Simulation summary

Formula; Space group; Functional; Result
CoNi6V; Amm2; r²SCAN + spin-orbit coupling; "orbital moment μL of V for b-axis magnetisation -0.012 μB; orbital moment μL of Co for b-axis magnetisation 0.059 μB; orbital moment of V for c-axis magnetisation -0.007 μB; orbital moment of Co for c-axis magnetisation 0.061 μB"
AuCoF5; C2/c; r²SCAN+U; "highest spin moment in any atom-centred sphere 2.60 μB; mean spin splitting ⟨ΔEs⟩ of the filled bands (topmost 1 eV) 0.008 eV; avg. spin splitting (CBM to CBM + 1 eV) 0.023 eV; relative energy of the lowest-lying non-altermagnetic spin structure (lowest altermagnet taken as zero) 1.2 meV per magnetic atom"
Cs3F9MgZn2; P-3m1; r²SCAN; "effective hole mass parallel to the ab plane 5.7 m_e; mh* (∥ c) 8.3 m_e"
MnPt5; Cmmm; r²SCAN; electronic DOS at the Fermi energy 0.77 per eV per atom
AsHfZr; P-62m; r²SCAN; "Re εr at 633 nm wavelength -6.1; imaginary dielectric function ε2(633 nm) 37"
CrIrMn2; P4/mmm; r²SCAN; "Im ε_inter at ħω = 0.5 eV 19; Im ε_inter at ħω = 0.75 eV 19; Im ε_inter at ħω = 1 eV 25; Im ε_inter at ħω = 1.25 eV 31; Im ε_inter at ħω = 1.5 eV 23; Im ε_inter at ħω = 2 eV 21"
Fe4Al2C; I41/amd; r²SCAN; "C11 319 GPa; C12 57.4 GPa; C13 114 GPa; C33 202 GPa; C44 97.7 GPa; C66 69.3 GPa"
Ca8CuSn2; C2/m; r²SCAN; "Re εr at 633 nm wavelength -0.46; imaginary dielectric function ε2(633 nm) 14"